DFT results

cubic ordered InSb0.25P0.75 (space group P-43m, no. 215), neutral In vacancy defect, 32-atom simulation cell
functional: PBEsol
remark: doubtful
net spin magnetic moment per cell: 0.464 μB
maximum local spin moment: 0.031 μB

monoclinic AgPS3 (space group C2/m, no. 12), neutral P vacancy defect, 30-atom simulation cell
functional: MS2
net spin magnetic moment per cell: 1 μB
maximum local spin moment: 0.187 μB

AlS, substitutional Ge on the Al site in a sheet, site fraction 1/18
functional: PBEsol
remark: doubtful
net spin magnetic moment per cell: 0.499 μB
maximum local spin moment: 0.007 μB

triclinic HfSn4S7Se3 (space group P1, no. 1), substitutional P on the Se site (site 1 of 3), site fraction 1/6
functional: PBE
remark: doubtful: the moment doesn't fit the electron count, so bands are partly filled on this k-mesh
net spin magnetic moment per cell: 0.873 μB
maximum local spin moment: 0.301 μB

trigonal TiCuAl (space group P3m1, no. 156), neutral antisite Cu on the Ti sublattice, 27-atom simulation cell
functional: LDA
remark: doubtful
net spin magnetic moment per cell: 0.000 μB
maximum local spin moment: 0.000 μB

filled skutterudite LaFe4Sb12, substitutional Co on the Fe site, 25% Co doping
functional: PBEsol
net spin magnetic moment per cell: 0.000 μB
maximum local spin moment: 0.000 μB

zinc blende GaAs (space group F-43m, no. 216), neutral As vacancy defect, 32-atom simulation cell
functional: WC
remark: doubtful
net spin magnetic moment per cell: 0.000 μB
maximum local spin moment: 0.000 μB

half-Heusler TiPtSn (space group F-43m), Sc substituting for Ti, 1 in 8
functional: r2SCAN+rVV10
remark: doubtful
net spin magnetic moment per cell: 0.418 μB
maximum local spin moment: 0.058 μB

monoclinic ordered AlAs0.5Sb0.5 (space group Cm, no. 8), neutral Sb vacancy defect (site 1 of 2), 32-atom simulation cell
functional: PBE
net spin magnetic moment per cell: 0.999 μB
maximum local spin moment: 0.099 μB

orthorhombic AlGaZnO4 (space group Imma, no. 74), substitutional Au on the Zn site, site fraction 1/4
functional: PBE+D4
net spin magnetic moment per cell: 1 μB
maximum local spin moment: 0.500 μB

rhombohedral Ge2SiN4 (space group R3m, no. 160), substitutional Ga on the Ge site (4-fold site), site fraction 1/8
functional: PBEsol+D3
remark: doubtful
net spin magnetic moment per cell: 0.194 μB
maximum local spin moment: 0.025 μB

orthorhombic ordered Sn0.5Ge0.5O2 (space group Pmn2_1, no. 31), neutral Sn vacancy defect, 24-atom simulation cell
functional: PBEsol
net spin magnetic moment per cell: 4 μB
maximum local spin moment: 0.407 μB

HfZrSi2O8 (space group I-4m2), Bi substituting for Si (site 1 of 2), 1 in 6
functional: PBEsol
net spin magnetic moment per cell: 0.999 μB
maximum local spin moment: 0.252 μB

monoclinic In2GeSiO7 (space group Cm, no. 8), substitutional N on the O site (site 1 of 5), site fraction 1/21
functional: WC
net spin magnetic moment per cell: 1 μB
maximum local spin moment: 0.761 μB

monoclinic ordered Mg0.2Zn0.8O (space group Cm, no. 8), neutral Zn vacancy defect (site 3 of 4), 30-atom simulation cell
functional: PBEsol
net spin magnetic moment per cell: 1.928 μB
maximum local spin moment: 0.225 μB

trigonal Ga6P5As (space group P3m1, no. 156), substitutional Ge on the P site (site 5 of 5), 5% Ge doping
functional: r²SCAN
remark: doubtful: the moment doesn't fit the electron count, so bands are partly filled on this k-mesh
net spin magnetic moment per cell: 0.556 μB
maximum local spin moment: 0.077 μB

trigonal ScInCS (space group P3m1, no. 156), neutral In vacancy defect, 36-atom simulation cell
functional: AM05
net spin magnetic moment per cell: 0.950 μB
maximum local spin moment: 0.090 μB

trigonal Rb4GaVF12 (space group P-3m1, no. 164), neutral native Rb interstitial, 36-atom simulation cell
functional: PBEsol
net spin magnetic moment per cell: 1 μB
maximum local spin moment: 0.571 μB

Al2PAs (space group R3m), Zn substituting for Al (next to 3 As and 1 P), 1 in 16
functional: r²SCAN
remark: doubtful: the moment doesn't fit the electron count, so bands are partly filled on this k-mesh
net spin magnetic moment per cell: 0.555 μB
maximum local spin moment: 0.073 μB

Ge3Si3N8 (space group R3), In substituting for Ge, 1 in 6
functional: LDA
remark: doubtful
net spin magnetic moment per cell: 0.405 μB
maximum local spin moment: 0.060 μB

rhombohedral CaCN2 (space group R-3m, no. 166), neutral C vacancy defect, 52-atom simulation cell
functional: LDA
net spin magnetic moment per cell: 2 μB
maximum local spin moment: 0.316 μB

hexagonal SrAgAs (space group P6_3/mmc, no. 194), substitutional Pb on the Ag site, site fraction 1/8
functional: PBEsol
remark: doubtful
net spin magnetic moment per cell: 0.177 μB
maximum local spin moment: 0.024 μB

zinc blende AlAs, neutral As vacancy defect, 32-atom simulation cell
functional: revPBE+D3(BJ)
net spin magnetic moment per cell: 0.992 μB
maximum local spin moment: 0.045 μB

orthorhombic ZrO2 (space group Pnma, no. 62), substitutional Nb on the Zr site, site fraction 1/8
functional: PBE
net spin magnetic moment per cell: 0.999 μB

monoclinic ordered In0.5Al0.5N (space group Cm, no. 8), neutral native In interstitial, 36-atom simulation cell
functional: PBE+D3
remark: doubtful: the moment doesn't fit the electron count, so bands are partly filled on this k-mesh
net spin magnetic moment per cell: 0.505 μB
maximum local spin moment: 0.085 μB

rhombohedral ScBi2AlO6 (space group R3, no. 146), substitutional Ge on the Bi site (site 1 of 2), site fraction 1/6
functional: PBE
net spin magnetic moment per cell: 0.999 μB
maximum local spin moment: 0.297 μB

orthorhombic ordered Sn0.75Ge0.25O2 (space group Immm, no. 71), substitutional Bi on the Sn site (site 2 of 2), site fraction 1/6
functional: PBE+D3(BJ)
remark: doubtful
net spin magnetic moment per cell: 0.219 μB
maximum local spin moment: 0.030 μB

GeCrTe3, substitutional Sb on the Ge site in a sheet, site fraction 1/6
functional: PBEsol
net spin magnetic moment per cell: 17 μB
maximum local spin moment: 2.729 μB

trigonal TiSiC2 (space group P3m1, no. 156), substitutional In on the Si site (site 3 of 3), 16.7% In doping
functional: PBE
remark: doubtful
net spin magnetic moment per cell: 0.061 μB
maximum local spin moment: 0.018 μB

2H-MoS2 (space group P6_3/mmc, no. 194), neutral Mo vacancy defect, 24-atom simulation cell
functional: LDA
remark: doubtful: the moment doesn't fit the electron count, so bands are partly filled on this k-mesh
net spin magnetic moment per cell: 1.868 μB
maximum local spin moment: 0.215 μB

trigonal MgCd2Zn5O8 (space group P3m1, no. 156), substitutional Fe on the Zn site (site 2 of 5), site fraction 1/15
functional: PBEsol
remark: doubtful: the moment doesn't fit the electron count, so bands are partly filled on this k-mesh
net spin magnetic moment per cell: 4.903 μB
maximum local spin moment: 3.429 μB

beta-Si3N4 (space group P63/m), Bi substituting for Si, 1 in 12
functional: PBEsol
remark: doubtful
net spin magnetic moment per cell: 0.499 μB
maximum local spin moment: 0.093 μB